* amorphous InGaZnO4 of low density (5.53 g/cm³), O atom (of a hydroxyl; neighbours Ga at 1.95 Å (which has 4 O), Zn at 2.07 Å (5 O), Zn at 2.36 Å (5 O); H at 0.968 Å; 0.97 Å from the defect) at interstitial H (charge +1; as a hydroxyl; nearest metals Ga at 2.3 Å, Zn at 2.6 Å, Zn at 2.9 Å, Zn at 3.6 Å and Zn at 3.6 Å): r²SCAN with half a core hole (remark: such values missed their lab check; a learned potential made the glass; includes a lasting rearrangement of the glass) shift of the onset of the O K-edge absorption (relative to the same atom without the defect) 2.16 eV, shift of the centroid of the O K-edge absorption (relative to the same atom without the defect) 1.09 eV
* amorphous In-Ga mixed oxide with a molar In-to-Ga ratio of 1:1, O atom (of a hydroxyl; neighbours In at 2.18 Å (which has 6 O), In at 2.22 Å (6 O), In at 2.38 Å (7 O); H at 0.980 Å; 0.98 Å from the defect) at interstitial H (charge +1; as a hydroxyl; nearest metals In at 2.6 Å, In at 2.7 Å, In at 2.7 Å, In at 3.0 Å and Ga at 3.0 Å): LAK with a full core hole on r²SCAN geometries (remark: such values missed their lab check; a learned potential made the glass; includes a lasting rearrangement of the glass) shift of the onset of the O K-edge absorption (relative to the same atom without the defect) 2.17 eV, shift of the centroid of the O K-edge absorption (relative to the same atom without the defect) 1.22 eV
* amorphous indium gallium zinc oxide with an atomic ratio of In:Ga:Zn = 4:2:3, O atom (of a hydroxyl; neighbours Zn at 1.94 Å (which has 5 O), In at 2.11 Å (5 O); H at 1.017 Å; 1.02 Å from the defect) at interstitial H (charge +1; as a hydroxyl; nearest metals Zn at 2.3 Å, In at 2.4 Å, Ga at 2.5 Å, Zn at 2.7 Å and In at 3.0 Å): r²SCAN with a full core hole (remark: such values missed their lab check; a learned potential made the glass; includes a lasting rearrangement of the glass) shift of the onset of the O K-edge absorption (relative to the same atom without the defect) 0.93 eV, shift of the centroid of the O K-edge absorption (relative to the same atom without the defect) 1.00 eV
* amorphous indium gallium zinc oxide with an atomic ratio of In:Ga:Zn = 1:1:2, O atom (neighbours Ga at 1.86 Å (which has 4 O), Zn at 1.91 Å (4 O), In at 2.13 Å (3 O); 3.41 Å from the defect) at an O vacancy (charge 0; the missing O was bonded to 1 In, 1 Ga and 2 Zn; nearest metals In at 1.5 Å, Zn at 2.2 Å, Zn at 2.3 Å, Ga at 2.7 Å and Zn at 3.5 Å): r²SCAN with half a core hole (remark: such values missed their lab check; a learned potential made the glass) shift of the onset of the O K-edge absorption (relative to the same atom without the defect) 0.67 eV, shift of the centroid of the O K-edge absorption (relative to the same atom without the defect) 0.03 eV
* amorphous In-Zn mixed oxide with a molar In-to-Zn ratio of 1:3, hydroxyl's O at interstitial H (charge +1): r²SCAN with a full core hole (remark: such values missed their lab check; a learned potential made the glass; some sites include a lasting rearrangement of the glass) shift of the onset of the O K-edge absorption (relative to the same atom without the defect, mean over 15 sites) 1.68 eV, shift of the onset of the O K-edge absorption (relative to the same atom without the defect, lowest of 15 sites) 1.10 eV, shift of the onset of the O K-edge absorption (relative to the same atom without the defect, highest of 15 sites) 1.94 eV, scatter (1σ) of the shift of the onset of the O K-edge absorption (over 15 sites) 0.24 eV, shift of the onset of the O K-edge absorption (relative to the same atom without the defect, mean over the 3 sites where it's bonded to 1 In and 2 Zn) 1.83 eV, shift of the onset of the O K-edge absorption (relative to the same atom without the defect, mean over the 9 sites where it's bonded to 3 Zn) 1.75 eV
* amorphous In-Ga-Zn oxide (In:Ga:Zn = 2:1:1), O atom (of a hydroxyl; neighbours In at 2.16 Å (which has 5 O), In at 2.22 Å (6 O); H at 0.980 Å; 0.98 Å from the defect) at interstitial H (charge +1; as a hydroxyl; nearest metals Zn at 2.5 Å, In at 2.6 Å, In at 2.7 Å, In at 2.9 Å and In at 3.2 Å): r²SCAN with half a core hole (remark: such values missed their lab check; a learned potential made the glass) shift of the onset of the O K-edge absorption (relative to the same atom without the defect) 1.94 eV, shift of the centroid of the O K-edge absorption (relative to the same atom without the defect) 1.32 eV
* non-crystalline Ga<sub>2</sub>O<sub>3</sub>, O atom (neighbours Ga at 1.86 Å (which has 5 O), Ga at 1.89 Å (4 O), Ga at 1.91 Å (5 O); 2.31 Å from the defect) at an O vacancy (charge +2; the missing O was bonded to 4 Ga; nearest metals Ga at 1.9 Å, Ga at 2.1 Å, Ga at 2.4 Å, Ga at 2.6 Å and Ga at 3.1 Å): LAK with a full core hole on r²SCAN geometries (remark: such values missed their lab check; a learned potential made the glass) shift of the onset of the O K-edge absorption (relative to the same atom without the defect) 0.36 eV, shift of the centroid of the O K-edge absorption (relative to the same atom without the defect) 0.29 eV
* amorphous indium gallium zinc oxide with an atomic ratio of In:Ga:Zn = 3:1:2, O atom (neighbours Ga at 1.86 Å (which has 5 O), Zn at 1.96 Å (4 O), In at 2.08 Å (6 O); 2.16 Å from the defect) at an O vacancy (charge +2; the missing O was bonded to 2 In and 1 Ga; nearest metals In at 2.2 Å, In at 2.5 Å, Ga at 3.0 Å, Ga at 3.1 Å and In at 3.3 Å): r²SCAN with half a core hole (remark: such values missed their lab check; a learned potential made the glass; includes a lasting rearrangement of the glass) shift of the onset of the O K-edge absorption (relative to the same atom without the defect) -0.62 eV, shift of the centroid of the O K-edge absorption (relative to the same atom without the defect) 0.18 eV